Calculated properties

* In2B2Al3As7 in R3m, -1% biaxial strain in the (0001) plane: DFT (LDA) volume 20.8 Å³ per atom
* Ni2PdPt in R-3m, no spin: DFT-PBEsol lattice constant a 2.656 Å, lattice constant c 50.39 Å, density 13.56 g/cm³, mean distance to the nearest neighbour 2.511 Å
* In2CuCoNi2 in P3m1, +3% biaxial strain in the (0001) plane, other dimensions held: DFT-PBEsol (remark: doubtful) energy relative to the unstrained cell 23.72 meV/atom
* RhC6N6H3 in P-31m: DFT-PBEsol volume 13.7 Å³ per atom
* Ni3PdFeMn3 in P4mm: DFT-HSE06 density of states within about 0.2 eV of the Fermi level 0.181 states/eV per atom, spin polarisation near the Fermi level 18.95 %, largest spin moment on one atom 4.093 μB
* NiRu2Mo in P4/mmm, on the lattice of NbRu2Ni: DFT-HSE06 theoretical band gap 0.00 eV
* ordered NaBr0.5I0.5 in P4/mmm: DFT-r2SCAN formation energy -1.74 eV per atom
* AuAg8 in I4/mmm, +0.5% biaxial strain in the (001) plane: DFT-r2SCAN density of states within about 0.2 eV of the Fermi level 0.260 states/eV per atom, energy relative to the unstrained cell 0.142 meV/atom, mean in-plane stress, positive in tension 0.409 GPa
* FePTe in P2_1/c: DFT-HSE06 density 7.315 g/cm³, mean distance to the nearest neighbour 2.315 Å, lattice constant a 5.990 Å, lattice constant b 5.932 Å, lattice constant c 5.982 Å, β of the conventional cell 113.7 °
* SnNi2Zr in P6_3/mmc, on the lattice of ZrNi2Ge: DFT-PBEsol density of states within about 0.2 eV of the Fermi level 0.714 states/eV per atom
* cubic potassium hexabromotellurate(IV), -2% uniaxial strain along [001]: evGW@r2SCAN theoretical smallest direct gap 4.097 eV
* ZnMnO3 in Cmcm: DFT-PBEsol largest spin moment on one atom 2.503 μB
* Zn2Cd3S3Se2 in Imm2: DFT-HSE06 formation energy -0.79 eV per atom
* C28H14O6 in P2_1/c, at 4 GPa: HSE06+D3(BJ) theoretical smallest direct gap 0.996 eV, hole mass (harmonic mean over directions) 1.736 m_e
* Zr2Hf2Se7Te in Pm, +1.5% uniaxial strain along [100]: HSE06+D3 theoretical smallest direct gap 0.488 eV, energy relative to the unstrained cell 1.868 meV/atom, uniaxial stress, positive in tension 1.537 GPa
* SrZnBiSb in I4/mmm: DFT-r2SCAN shear modulus (Hill average) 22.04 GPa, Young's modulus (Hill average) 55.81 GPa, elastic constant C11 80.81 GPa, elastic constant C12 40.75 GPa, elastic constant C13 20.61 GPa, elastic constant C33 50.44 GPa
* Ta5S8 in C2/m, at 6 GPa: rev-vdW-DF2 volume 16.8 Å³ per atom
* Co3Ru2Mn in C2/m: HISS theoretical band gap 0.00 eV
* Mo5W4Ta in P4/mmm: MACE-MPA-0 (machine-learned potential) shear modulus (Hill average) 131.6 GPa, Young's modulus (Hill average) 349.0 GPa, elastic constant C11 562.9 GPa, elastic constant C12 216.7 GPa, elastic constant C13 219.6 GPa, elastic constant C33 565.9 GPa
* OsAc2NaSe6 in Fm-3m: DFT-r2SCAN density of states within about 0.2 eV of the Fermi level 0.921 states/eV per atom
* BiRuBa2O6 in Fm-3m: MACE-MPA-0 (machine-learned potential) (remark: not the ground state) formation energy -1.95 eV per atom
* Mg4La4Al3CdIn4 in P-43m: GAM density of states within about 0.4 eV of the Fermi level 0.582 states/eV per atom
* ZnSnGePAs in P1: HSE03+SOC theoretical smallest direct gap 0.506 eV
* Pt2In in I4/mmm, at 15 GPa: DFT-HSE06 theoretical band gap 0.00 eV
* In2Co2Y3La in Cm, +2% biaxial strain in the (001) plane: DFT-r2SCAN density of states within about 0.2 eV of the Fermi level 0.602 states/eV per atom, energy relative to the unstrained cell 6.750 meV/atom, mean in-plane stress, positive in tension 2.183 GPa
* SnCd5S5Se in P3m1: MACE-MPA-0 (machine-learned potential) (remark: without LO-TO splitting) highest zone-center phonon 244 cm⁻¹
* Cu2SiSeS2 in Cc: DFT (LDA) volume 17.9 Å³ per atom
* Fe3W2P in P6_3/mmc: PBEsol+DMFT largest lasting moment of a d shell in the paramagnet 0.505 μB, largest instantaneous moment of a d shell 1.797 μB, mass enhancement of the quasiparticles 1.527
* GaPd6W in P4/mmm, -1% biaxial strain in the (100) plane: TM density of states within about 0.2 eV of the Fermi level 0.700 states/eV per atom
* AgNi2IO6 in R3: DFT-HSE06 (remark: not the ground state) lattice constant a 5.260 Å, lattice constant c 14.54 Å, density 6.407 g/cm³, mean distance to the nearest neighbour 1.956 Å, shortest distance from Ni to its first shell of neighbours 2.012 Å, longest distance from Ni to its first shell of neighbours 2.223 Å
* Al2MnV in P4/mmm, -1.5% biaxial strain in the (001) plane: DFT-PBEsol strain normal to the (001) plane 2.812 %
* Co2GdGe2 in I4/mmm, +4.5% shear strain between [001] and [100]: MACE-MPA-0 (machine-learned potential) energy relative to the unstrained cell 8.195 meV/atom, shear stress 3.602 GPa